Calculated properties

formula & space group & case & method & remark & formation energy E$_{f}$ [eV] \\
\hline
BaTi$_{2}$AlO$_{6}$ & Cm, No. 8 & neutral F interstitial defect ($\mathrm{F_{i}}$), pure-element reservoirs, 30-atom supercell & HSE06 & doubtful: it includes the strain energy of another functional's geometry & -1.20 \\
Ti$_{2}$CoAl & I4/mmm, No. 139 & neutral missing Al atom (VAl), pure-element reservoirs, 32-atom supercell & r²SCAN & doubtful: the cells may be in different spin or electronic states, so their differences needn't come from the stated change & 3.89 \\
Hf$_{2}$Ta$_{5}$MoC$_{6}$ & P1, No. 1 & neutral missing Hf atom (VHf) (site 1 of 2), pure-element reservoirs, 28-atom supercell & GGA-PBEsol & - & 4.88 \\
ordered MoS$_{0.25}$Se$_{0.75}$Te & P1, No. 1 & neutral missing Te atom (VTe) (site 4 of 4), pure-element reservoirs, 24-atom supercell & r²SCAN+rVV10 & - & 2.29 \\